Simulation summary

Task: estimate the r²SCAN (VASP) result for substitutional Sb on the Ga sublattice at an anti-phase boundary on (110) in GaP (F-43m, #216) (translated along the interface relative to the ideal geometry, total charge 0).
Answer: QTAIM charge of Sb in the site adjacent to the fault plane 0.4 e, minimum Sb–P separation for the site nearest the fault plane 2.527 Å, distance of the Sb atom from its nominal position when occupying the site nearest the fault plane 0.31 Å, Bader charge on Sb in the bulk-like region far from the fault 0.8 e, minimum Sb–P distance far from the fault plane 2.603 Å and off-center displacement of Sb far from the fault 0.26 Å

Q: What does HSE06 give for near-interface oxygen vacancy in a-SiO2/a-InGaZnO4 (distance from interface 1 into the amorphous InGaZnO4: 0.8 Å) (remark: one site in one model; one charge is only metastable; the glass itself may hold the carrier; a lower structure may be missing; this method missed its lab check)?
A: The ε(+2/0) − E_VBM, a-InGaZnO4 is 3.19 eV.